Calculated properties

## 2H-SiC [P6_3mc, #186], started as wurtzite
non-SCC DFTB (tight binding) results
structural energy difference relative to the P3m1 form: 11.50 meV atom⁻¹

## YScO3 [Pm-3m, #221]
SevenNet-0 (machine-learned potential) results
structural energy difference relative to the P3m1 form: 374.2 meV atom⁻¹

## CuAu-I ordered InGaAs2 [P-4m2]
PBEsol results
structural energy difference relative to the P3m1 form: -18.31 meV atom⁻¹

## ZrTiN2 [R-3m]
MACE-MPA-0 (machine-learned potential) results
structural energy difference relative to the P3m1 form: 8.52 meV atom⁻¹

## SnGe [P6_3/mmc, #194]
GFN1-xTB (tight binding) results
structural energy difference relative to the P3m1 form: -208.2 meV atom⁻¹

## CdZnSe2 [R3m, #160]
AM05 results
structural energy difference relative to the P3m1 form: -2.30 meV atom⁻¹

## RuCo [Pm-3m, #221]
MACE-MPA-0 (machine-learned potential) results
structural energy difference relative to the P3m1 form: 196.8 meV atom⁻¹

## 2H delafossite CuGaO2
LDA results
remark: doubtful: it includes the strain energy of another functional's geometry
structural energy difference relative to the P3m1 form: -320.5 meV atom⁻¹